DFT results

| crystal | space group | case | method | unit-cell parameter a [Å] | cell parameter along the c axis [Å] | mean distance between the dopant and its 4 nearest neighbours [Å] | ΔV/V (per-atom volumes) [%] |
|---|---|---|---|---|---|---|---|
| chalcopyrite MgSiP2 | I-42d | Ca substituting for Mg, 1 in 10 | r2SCAN | 5.799 | 10.05 | 2.737 | 1.210 |